crystal & case & method & remark & per-cell infrared absorption intensity for light polarized normal to the surface [km/mol] \\
\hline
α-cristobalite SiO$_2$(101) with a single-silanol density of 4.9 nm⁻² & band of the bend of OH bonded to Ru and Si (one mode per cell) at the reacting site before the step O-Ru(C5H5)* + H2O → O-Ru(OH)* + CpH (earlier: RuCp2 binds at O-H and loses Cp as CpH), 1.6 nm² cell & rev-vdW-DF2 & not checked against measurements & 1.2 \\
bare InAs(110) surface with no adsorbates & band of the C-H stretch of CH3 bonded to N (the higher in wavenumber of 2 such; 2 modes per cell) at the reacting site after the step SiMe3(NMe2) → SiMe3* + NMe2*, 1.6 nm² cell & r²SCAN+rVV10 & not checked against measurements; the product may have lower forms & 87 \\